Simulation summary

Task: estimate the HSE06@PBE result for NbTaLi$_{2}$O$_{6}$ in C2/c.
Answer: calculated band-gap energy 5.76 eV

Q: What does rSCAN give for 1T-palladium ditelluride (at 6 GPa)?
A: The DOS near E$_{F}$ (about ±0.2 eV) is 0.463 states/eV per atom.

Task: estimate the LDA result for ZnPt$_{3}$O$_{4}$ in Pm$\bar{3}$n (on the lattice of Pd3ZnO4).
Answer: DOS near E$_{F}$ (about ±0.4 eV) 0.252 states/eV per atom

Task: estimate the GGA-PBE result for PdNiGe2 in P21/m.
Answer: DOS near E$_{F}$ (about ±0.2 eV) 0.348 states/eV per atom

Q: What does PW91 give for Al$_{3}$AuLi$_{2}$O$_{6}$ in C2/m?
A: The E$_{f}$ is -2.39 eV per atom.

Task: estimate the PBE+U result for NiCuAs$_{2}$O$_{7}$ in P2$_{1}$.
Answer: volume per atom 13.6 A^3/atom

Task: estimate the LDA result for WO$_{3}$ (tungsten(VI) oxide) in P4/nmm (remark: doubtful: it includes the strain energy of another functional's geometry).
Answer: relative energy E$_{rel}$ (reference: P4/ncc structure) 8.10 meV per atom

Task: estimate the GGA-PBE result for cubic perovskite lead hafnate.
Answer: a-axis length 4.164 Å, ρ 9.971 g/cm3 and mean distance to the closest neighbouring atom 2.255 Å

Q: What does LDA give for Hg$_{5}$STe$_{4}$ in R3m?
A: The E$_{f}$ is -0.15 eV per atom.

Task: estimate the HSE result for a sheet of Sn2SSe3.
Answer: electron affinity χ 5.05 eV

Q: What does HSE06@PBE give for Si7Ge4Sn3 in Cm?
A: The calculated min. direct gap is 0.898 eV.

Q: What does GGA-PBEsol give for Ga6AlSb7 in Imm2?
A: The volume per atom is 28.7 A^3/atom.

Task: estimate the PET-MAD-S 1.6 (machine-learned potential) result for In$_{3}$Ga$_{2}$P$_{3}$As$_{2}$ in Imm2 (remark: without LO-TO splitting).
Answer: maximum zone-center phonon frequency (no LO-TO splitting) 345 cm-1

Q: What does PET-OMat-S (machine-learned potential) give for CoZnMn$_{2}$Ge$_{2}$ in P$\bar{6}$m2?
A: The bulk modulus B is 98 GPa.

Task: estimate the r²SCAN result for NiYC$_{2}$ in Amm2 (-3% biaxial strain in the (001) plane).
Answer: DOS near E$_{F}$ (about ±0.2 eV) 0.325 states/eV per atom, Fermi-surface average of v$_{F}$ 3.554 10⁵ m/s, energy relative to the unstrained structure 21.77 meV per atom and average of the two in-plane principal stresses (tension taken as positive) -9.942 GPa

Task: estimate the PET-OMat-S (machine-learned potential) result for EuGe2 in P-3m1.
Answer: E$_{f}$ -0.56 eV per atom